Computed values

Crystal, Symmetry, Case, experimental value, Theory, Remark, Semilocal ionization energy [eV], Semilocal electron affinity χ = E_vac − EC [eV]
Sr3Ga2O6, I4/mmm, (001) surface, -, DFT-r2SCAN, -, 4.26, 2.48
KAlTe2(001) surface, C2/c, atoms: as cut, -, r²SCAN+rVV10, -, 4.81, 2.32
Ge(TeO3)2(011) surface, P2_1/c, atoms: as cut, -, r²SCAN+rVV10, -, 9.78, 5.39
CsYZnTe3(100) surface, Cmcm, atoms: as cut, -, r²SCAN+rVV10, a learned potential puts a cut that couldn't be used 0.06 J/m² lower, 4.40, 2.79
GaVF6(01-12) surface, R-3, -, -, DFT-r2SCAN, -, 7.33, 6.22
GeSe3, P21/m, "(001) surface, against: water", -, r²SCAN+rVV10, from the mean of two faces 0.3 eV apart; the crystal distorts in a learned potential, 4.79, 4.60
ZnBeGe2N4, Pc, "(100) surface, against: water", -, r²SCAN+rVV10, from the mean of two faces 0.6 eV apart, 6.29, 3.23
HgCd2Se2S(110) surface, Cmc2_1, atoms: as cut, -, r²SCAN+rVV10, -, 5.44, 4.78
sphalerite-type CdSe(110) surface, -, -, "CdSe (P63mc): electron affinity 4.95 eV (approximate value); CdSe (phase not stated): ionisation energy 6.62 eV (single crystal, (110) face, 1x1 surface)", r²SCAN+rVV10, -, 5.97, 4.95
RuIn3(100) surface, P4_2/mnm, -, -, r²SCAN+rVV10, -, 4.18, 3.92
Zn2GeSiN4(001) surface, P2_1, against: GaN, -, r²SCAN+rVV10, -, 6.51, 3.34
CsSmCdTe3(010) surface, Cmcm, -, -, r²SCAN+D3, 4f levels left out, 2.93, 1.10
TiGeO3(0001) surface, R-3, against: CdTe, -, DFT-r2SCAN, -, 5.47, 4.13
Mg3Te2Se(010) surface, Cc, against: CdTe, -, DFT-r2SCAN, -, 6.16, 3.21
ZnInAsTe(010) surface, Cc, -, -, r²SCAN+rVV10, -, 5.18, 4.20
CoSbS, P213, "(100) surface, atoms: as cut", -, r²SCAN+rVV10, -, 5.50, 4.69